Computed values

compound  space group  functional  remark  ΔE_mix vs. I4/mmm TiO₂ and I4/mmm GeO₂ [meV/atom]
TiGeO₄  Immm  MACE-MPA-0 (machine-learned potential)  doubtful: the cell and its end members may not have kept one structure  36.10